First-principles data

- RuAl (ruthenium monoaluminide), (110)-oriented slab, ca. 11 Å thick, outermost aluminum exchanged for tantalum: DFT-r2SCAN work function 4.94 eV
- rhombohedral molybdenum diboride(11-20) slab, 7.5 Å thick: DFT-r2SCAN work function 4.82 eV
- WCrSi4 [Cmmm], (100) surface, 4.4 Å film: DFT (LDA) (remark: doubtful) work function 4.63 eV
- FeB-type NiY(001) slab, 8.1 Å thick: DFT-PBEsol work function 3.14 eV
- tetragonal ordered Sn0.5Si0.5(100) slab [I-4m2, no. 119], 10.7 Å thick: RPBE work function 4.13 eV
- TaWN2 [Imm2], (100) surface, 4.4 Å film: DFT-r2SCAN work function 4.25 eV
- B27 titanium monosilicide(010) slab, 10.9 Å thick: DFT-r2SCAN work function 3.94 eV
- tetragonal Ni2CaP2(100) slab [I4/mmm, no. 139], 3.9 Å thick: DFT-PBE work function 3.75 eV
- SnGeSe4, In substituting for Ge in a sheet, 25% In: PBE+D3 work function 5.90 eV
- orthorhombic Ni2PdPt(110) slab [Pmmm, no. 47], 8.7 Å thick: DFT-r2SCAN work function 4.85 eV
- NiSi2 [P-3m1], (0001) surface, 5.3 Å film: revPBE work function 5.09 eV [lab value: NiSi2 (Fm-3m): work function 5.03 eV]
- orthorhombic Zr2HfN3(001) slab [Immm, no. 71], 19.4 Å thick: DFT-PBE work function 2.96 eV
- Fe2Co5 [C2/m], (100) surface, 12.2 Å film: DFT-PBEsol work function 4.55 eV
- CuNi, (101)-oriented slab, ~8 Å thick ({111} of the parent cubic lattice), outermost Cu replaced by Ag: RPBE work function 4.44 eV
- rhombohedral NbTa2TiC4(11-20) slab [R3m, no. 160], 7.9 Å thick: DFT-PBE work function 3.89 eV
- MgCd3, (0001) film, about 10 Å thick, with Sc for the outermost Mg: DFT-PBE (remark: doubtful) work function 3.90 eV